MGGAC predicts that a neutral Ir-on-Te antisite in orthorhombic IrAsTe (space group #31) (24-atom cell) has a total spin magnetic moment of the cell of 1 μ_B and a max. atomic spin moment ms of 0.561 μ_B.
HSE06 predicts that S substituting for O (next to 2 Al and 1 Ti) in beta-Al2TiO5 (space group Cmcm) (1 in 30) has a theoretical widest gap in the density of states around EF of 3.859 eV and a theoretical HOMO-LUMO gap of 3.859 eV.
PBEsol predicts that tetragonal Ti-Fe-Ga compound Ti4Fe5Ga(110) (space group #123) (4.1 Å film) (remark: doubtful) has a theoretical Eg of 0.00 eV.
BEEF-vdW predicts that a Cl-for-S substitution in monoclinic Y6PtTe3S2 (space group #12) (1 in 8) (remark: doubtful: it includes the strain energy of another functional's geometry) has a substitution energy of 1.37 eV.
r2SCAN+D3(BJ) gives orthorhombic cesium gold germanide Cs3AuGe4(100) (space group #59) (10.7 Å film) an electron affinity χ of 2.00 eV.
HISS gives SrTiO3 (space group R-3) a theoretical minimum direct band gap of 6.243 eV. In experiments on SrTiO3 (cubic perovskite, Pm-3m), the smallest direct gap is 3.75 eV.
MACE-MPA-0 (machine-learned potential) gives a neutral Ca vacancy in CaRh2Ge2 (space group I4/mmm) (25-atom cell, from the pure elements) an E_form of 2.99 eV.
PBE0 gives a Si-for-Hf substitution in OII-hafnium oxide (1 in 16) a theoretical widest gap in the density of states around EF of 5.808 eV and a theoretical HOMO-LUMO gap of 5.808 eV. As measured, undoped HfO2 (phase not stated) has a band gap of 5.78 eV.
r2SCAN gives Ti substituting for Ta (site 3 of 3) in Ta3NbC4 (space group R-3m) (16.7% Ti) an a of 3.149 angstrom, a unit cell dimension c of 61.67 angstrom, an average nearest-neighbor distance at the 6-coordinate dopant site of 2.206 angstrom and a relative change in volume per atom of -0.985 %.
vdW-DF-C09 predicts that ZrNb3C3 (space group R3m) has an electronic density of states near the Fermi level (within about 0.4 eV) of 0.557 states/eV per atom.
PBEsol predicts that a neutral Cd-site vacancy in rhombohedral cadmium osmium fluoride CdOsF6 (space group #148) (32-atom cell, from the pure elements) has an E_form of 1.09 eV.
r2SCAN predicts that a Cd-for-Zn substitution in cubic zinc oxide (ZnO) (space group #216) (1 in 16) has a theoretical widest gap in the density of states around EF of 1.008 eV and a theoretical HOMO-LUMO gap of 1.008 eV. Measurements on undoped ZnO (zinc blende, F-43m) find a band gap of 3.27 eV.
r2SCAN gives a B-for-C substitution in trigonal SnSi4C (space group #156) (1 in 4) a theoretical HOMO-LUMO gap of 0.000 eV.
r2SCAN+D3(BJ)-ATM gives a neutral O vacancy in RbVOBr4 (space group C2) (28-atom cell) a total spin magnetic moment of the cell of 2 μ_B.
r2SCAN gives a neutral Pt-site vacancy in trigonal La-Pt-Ni-In compound La3Pt2NiIn3 (space group #157) (27-atom cell, from the pure elements) an E_form of 2.39 eV.
r2SCAN gives hexagonal manganese aluminum tin carbide Mn4AlSnC2(11-20) (space group #187) (7.3 Å film) (remark: not the ground state) a total magnetic moment per atom of 1.40 μ_B/atom.